crystal  space group  method  mean atomic volume [Å³/atom]
tetragonal C<sub>2</sub>Cr<sub>2</sub>MoZr  P4mm  HSE06 hybrid DFT  12